{"compound": "lead bromoiodide (PbIBr)", "space_group": "Pnma", "method": "the study of doping limits (r2SCAN+rVV10, against HSE06's band edges)", "n-type doping limit below the CBM [eV]": 0.83}
{"compound": "Li4GeO4", "space_group": "Cmcm", "method": "the study of doping limits (r2SCAN, against HSE06's band edges)", "n-type doping limit below the CBM [eV]": 1.48, "p-type doping limit above the VBM [eV]": 0.95, "lesser of the p-type doping limit above EV and the n-type doping limit below EC [eV]": 0.95}
{"compound": "Ca3BN3", "space_group": "P4/mmm", "method": "the study of doping limits (r2SCAN+rVV10, against HSE06's band edges)", "n-type doping limit below the CBM [eV]": -0.646, "p-type doping limit above the VBM [eV]": -0.12}
{"compound": "bismuth iridium sulfide (BiIrS)", "space_group": "P213", "method": "the study of doping limits (r2SCAN, against HSE06's band edges)", "n-type doping limit below the CBM [eV]": -0.11, "p-type doping limit above the VBM [eV]": -0.66, "max(n-type doping limit below CBM, p-type doping limit above VBM) [eV]": -0.11}
{"compound": "magnesium cadmium oxide (Mg2CdO3)", "space_group": "P-3m1", "method": "the study of doping limits (r2SCAN+rVV10, against HSE06's band edges)", "n-type doping limit below the CBM [eV]": 0.34, "p-type doping limit above the VBM [eV]": 0.53}
{"compound": "yttrium cyanamide (Y2(CN2)3)", "space_group": "R-3c", "method": "the study of doping limits (r2SCAN, against HSE06's band edges)", "n-type doping limit below the CBM [eV]": 0.56, "p-type doping limit above the VBM [eV]": 2.09}
{"compound": "ordered In1.5Ga0.5O3", "space_group": "R-3", "method": "the study of doping limits (r2SCAN, against HSE06's band edges)", "n-type doping limit below the CBM [eV]": -1.77, "p-type doping limit above the VBM [eV]": 1.10}
{"compound": "wurtsalt ZnZrN2", "method": "the study of doping limits (r2SCAN, against HSE06's band edges)", "n-type doping limit below the CBM [eV]": 1.01, "p-type doping limit above the VBM [eV]": 1.18, "lesser of the p-type doping limit above EV and the n-type doping limit below EC [eV]": 1.01}
{"compound": "thallium cadmium trichloride (TlCdCl3)", "space_group": "Pnma", "method": "the study of doping limits (r2SCAN, against HSE06's band edges)", "n-type doping limit below the CBM [eV]": 1.00, "p-type doping limit above the VBM [eV]": 0.48}
{"compound": "kawazulite (Bi2Te2Se)", "method": "the study of doping limits (r2SCAN+rVV10, against HSE06's band edges)", "n-type doping limit below the CBM [eV]": -0.275, "p-type doping limit above the VBM [eV]": -0.16}
{"compound": "magnesium mercury zinc oxide (Mg14HgZnO16)", "space_group": "P4/mmm", "method": "the study of doping limits (r2SCAN, against HSE06's band edges)", "n-type doping limit below the CBM [eV]": 2.61, "p-type doping limit above the VBM [eV]": -0.11}
{"compound": "Y2GeSe4", "space_group": "Fd-3m", "method": "the study of doping limits (r2SCAN+rVV10, against HSE06's band edges)", "n-type doping limit below the CBM [eV]": 1.04, "p-type doping limit above the VBM [eV]": 0.00}
{"compound": "BeAl2Te4", "space_group": "I-4", "method": "the study of doping limits (r2SCAN, against HSE06's band edges)", "n-type doping limit below the CBM [eV]": 0.71, "p-type doping limit above the VBM [eV]": 0.58}
{"compound": "strontium zinc chloride (SrZnCl4)", "space_group": "I41/a", "method": "the study of doping limits (r2SCAN, against HSE06's band edges)", "n-type doping limit below the CBM [eV]": 1.55}
{"compound": "Ba4SbCl5", "space_group": "Immm", "method": "the study of doping limits (r2SCAN, against HSE06's band edges)", "n-type doping limit below the CBM [eV]": -0.392, "p-type doping limit above the VBM [eV]": 0.30}
{"compound": "orthorhombic lithium indium disulfide", "method": "the study of doping limits (r2SCAN, against HSE06's band edges)", "n-type doping limit below the CBM [eV]": -0.04}
{"compound": "Al4GeO8", "space_group": "C2/m", "method": "the study of doping limits (r2SCAN, against HSE06's band edges)", "n-type doping limit below the CBM [eV]": 2.21, "p-type doping limit above the VBM [eV]": 1.79}
{"compound": "Nd6Ge3Se14", "space_group": "P3", "method": "the study of doping limits (r2SCAN+rVV10, against HSE06's band edges)", "n-type doping limit below the CBM [eV]": 1.01, "p-type doping limit above the VBM [eV]": 0.07}
{"compound": "silver mercury gallium sulfide (AgHg2GaS4)", "space_group": "I-4", "method": "the study of doping limits (r2SCAN, against HSE06's band edges)", "n-type doping limit below the CBM [eV]": -0.18, "p-type doping limit above the VBM [eV]": 0.52}
{"compound": "KBa3Ga5Se10Cl2", "space_group": "P1", "method": "the study of doping limits (r2SCAN+rVV10, against HSE06's band edges)", "n-type doping limit below the CBM [eV]": 1.24, "p-type doping limit above the VBM [eV]": 0.78}
{"compound": "sodium bismuth oxide (NaBiO2)", "space_group": "C2/c", "method": "the study of doping limits (r2SCAN, against HSE06's band edges)", "n-type doping limit below the CBM [eV]": -0.13, "p-type doping limit above the VBM [eV]": 0.46}
{"compound": "calcium copper arsenide (CaCuAs)", "space_group": "P63/mmc", "method": "the study of doping limits (r2SCAN, against HSE06's band edges)", "n-type doping limit below the CBM [eV]": 0.583, "p-type doping limit above the VBM [eV]": -1.76}
{"compound": "silver cadmium aluminum telluride (AgCd2AlTe4)", "space_group": "I-42m", "method": "the study of doping limits (r2SCAN, against HSE06's band edges)", "n-type doping limit below the CBM [eV]": 0.48, "p-type doping limit above the VBM [eV]": 0.34}
{"compound": "ordered In1.5Al0.5O3", "space_group": "R-3", "method": "the study of doping limits (r2SCAN, against HSE06's band edges)", "n-type doping limit below the CBM [eV]": -1.39, "p-type doping limit above the VBM [eV]": 0.95}